Computed values

| formula | symmetry | case | method | result |
|---|---|---|---|---|
| tetragonal BaO₄W | - | +3.6% shear deformation between [110] and [001] | PET-OMat-S (machine-learned potential) | lowest optical phonon at the zone centre (negative if imaginary) 57.45 cm⁻¹ |
| CuGa₄Ir | I422 | - | GGA-PBEsol | lowest optical phonon at the zone centre (negative if imaginary) 90.59 cm⁻¹; resistivity from phonons at 300 K (in the basal plane) 26.62 μΩ cm; resistivity from phonons at 300 K (along c) 37.19 μΩ cm; electron-phonon coupling constant λ 0.826; electrons' mean free path at 300 K 3.862 nm |
| ordered Al₀.₅Ga₀.₅Se | Cm | - | PET-OMat-S+D3(BJ) (machine-learned potential) | lowest optical phonon at the zone centre (negative if imaginary) 50.91 cm⁻¹ |
| ordered Hg₀.₇₅Zn₀.₂₅Te | I4̄2m | - | LDA | lowest optical phonon at the zone centre (negative if imaginary) 23.67 cm⁻¹ |
| Ga₄N₅Y | I4/m | - | r²SCAN | lowest optical phonon at the zone centre (negative if imaginary) -266.8 cm⁻¹; mean electronic relative permittivity 8.146; long-wavelength refractive index (mean over directions) 2.854; birefringence (extraordinary less ordinary index) -0.023 |
| BaCdS2O8 | R-3 | on the lattice of BaMgS2O8 | GGA-PBEsol | lowest optical phonon at the zone centre (negative if imaginary) 94.11 cm⁻¹; mean electronic relative permittivity 3.105; long-wavelength refractive index (mean over directions) 1.762; birefringence (extraordinary less ordinary index) -0.021 |
| BiIn₂Ni₄SbTi₄ | I4̄ | -0.5% biaxial strain parallel to (001) | CHGNet 0.3.0 (machine-learned potential) | lowest optical phonon at the zone centre (negative if imaginary) 50.20 cm⁻¹ |
| Sn3Si2Ge | Imm2 | - | PET-OMat-S+D3(BJ) (machine-learned potential) | lowest optical phonon at the zone centre (negative if imaginary) 57.66 cm⁻¹ |
| BCo₂Ga₂La | P4/mmm | +1.12% shear deformation between [100] and [001] | GGA-PBEsol | lowest optical phonon at the zone centre (negative if imaginary) 111.7 cm⁻¹ |
| O₃ScY | P6₃/mmc | - | r²SCAN+D3(BJ) | lowest optical phonon at the zone centre (negative if imaginary) 92.32 cm⁻¹; mean electronic relative permittivity 3.948; long-wavelength refractive index (mean over directions) 1.987; birefringence (extraordinary less ordinary index) 0.012 |
| Ba₂SSeTe₂ | P1 | -1.2% biaxial strain parallel to (001) | PET-OMat-S (machine-learned potential) | lowest optical phonon at the zone centre (negative if imaginary) 28.69 cm⁻¹ |
| C₄Fe₄LaSr₃ | I4mm | at the lattice parameters of Ca₃LaFe₄C₄ | GGA-PBEsol | lowest optical phonon at the zone centre (negative if imaginary) 78.06 cm⁻¹ |
| AuCuSc₂ | Fm3̄m | - | GGA-PBEsol | lowest optical phonon at the zone centre (negative if imaginary) 59.34 cm⁻¹ |
| O₄PbPt | I4₁md | - | HSE | lowest optical phonon at the zone centre (negative if imaginary) 29.62 cm⁻¹ |
| AgInSSe | R3̄m | - | r²SCAN | lowest optical phonon at the zone centre (negative if imaginary) 33.95 cm⁻¹ |
| chalcopyrite BCuSe₂ | - | ε_[110] = +3%, uniaxial | r²SCAN | lowest optical phonon at the zone centre (negative if imaginary) 72.05 cm⁻¹; mean electronic relative permittivity 8.807; long-wavelength refractive index (mean over directions) 2.968 |
| GaNbRu₃Ti | Amm2 | ε_[001] = +3%, uniaxial | PET-OMat-S (machine-learned potential) | lowest optical phonon at the zone centre (negative if imaginary) 113.0 cm⁻¹ |
| Mo₂S₂SeTe | Cm | under biaxial strain of +2% in the (100) plane, other dimensions fixed | rVV10 | lowest optical phonon at the zone centre (negative if imaginary) 98.55 cm⁻¹ |
| AsBiSe₃ | R3m | external pressure of 2 GPa | BLYP+D3(BJ) | lowest optical phonon at the zone centre (negative if imaginary) 61.06 cm⁻¹ |
| PtSSe | R3̄m | +5.4% shear deformation between [11̄00] and [0001] | rVV10 | lowest optical phonon at the zone centre (negative if imaginary) 27.11 cm⁻¹ |
| ordered Mg₀.₅Hg₀.₅S | Pmc2₁ | - | PET-OMat-S+D3(BJ) (machine-learned potential) | lowest optical phonon at the zone centre (negative if imaginary) 20.57 cm⁻¹ |
| AlAs₅GaIn₂Sb | Cm | ε_[001] = +1.5%, uniaxial | r²SCAN | lowest optical phonon at the zone centre (negative if imaginary) 43.63 cm⁻¹ |
| NaCuS | P63/mmc | - | PET-OMat-S (machine-learned potential) | lowest optical phonon at the zone centre (negative if imaginary) 58.62 cm⁻¹ |
| AgBiSn | F4̄3m | - | PET-OMat-S (machine-learned potential) | lowest optical phonon at the zone centre (negative if imaginary) 40.21 cm⁻¹ |
| Cd₂Mg₂SSe₃ | Amm2 | - | PET-MAD-S 1.6 (machine-learned potential) | lowest optical phonon at the zone centre (negative if imaginary) 39.32 cm⁻¹ |
| Cu2ZnSiS4 | Pc | - | HSE | lowest optical phonon at the zone centre (negative if imaginary) 67.64 cm⁻¹ |
| L21 Mn₂SiV | - | external pressure of 7.5 GPa | HSE | lowest optical phonon at the zone centre (negative if imaginary) 275.6 cm⁻¹ |
| Ta2TiSi2C5 | P3m1 | -4.5% biaxial strain in the (11-20) plane | GGA-PBEsol | lowest optical phonon at the zone centre (negative if imaginary) 47.18 cm⁻¹ |
| ordered In₀.₂₅Ga₀.₇₅P | P3m1 | under biaxial strain of -3.6% in the (101̄0) plane, other dimensions fixed | GGA-PBEsol | lowest optical phonon at the zone centre (negative if imaginary) 40.14 cm⁻¹ |
| MoSi2-type AlAu₂ | I4/mmm | - | PBEsol+SOC | lowest optical phonon at the zone centre (negative if imaginary) 92.91 cm⁻¹ |
| ZrNbAlC | P-3m1 | - | GGA-PBEsol | lowest optical phonon at the zone centre (negative if imaginary) 75.69 cm⁻¹; resistivity from phonons at 300 K (in the basal plane) 29.48 μΩ cm; resistivity from phonons at 300 K (along c) 51.80 μΩ cm; electron-phonon coupling constant λ 0.236; electrons' mean free path at 300 K 8.660 nm |
| Pb₃Se₂Te | Imm2 | at the lattice parameters of Hg₃Se₂Te | optB88-vdW | lowest optical phonon at the zone centre (negative if imaginary) 11.80 cm⁻¹ |